First-principles data

Compound; Space group; System; Theory; d_min(O–X) in bulk, X = any neighboring atom, charge state 0 [Å]; Löwdin charge of O in the bulk, charge state 0 [e]; Defect-induced volume change upon relaxation in the bulk, charge 0 [Å³]
SiC (carborundum); P6_3mc; interstitial O at the Si core of the vacancy-type Frank partial dislocation, 4H polytype, b = 1/4[0001], line direction ⟨11-20⟩, fault plane (0001), lowest-energy core found, one defect every 12.3 Å along the line; r²SCAN; 1.41; -0.57; 10.0